First-principles data

Compound  Symmetry  Theory  F vacancy migration barrier along the lowest-energy path [eV]
potassium tetrafluoroferrate(III) (KFeF$_4$)  Cmcm  r²SCAN+U (on a learned potential's structures, which DFT didn't relax again where its forces were small, with any size correction from that potential's own relaxations)  0.212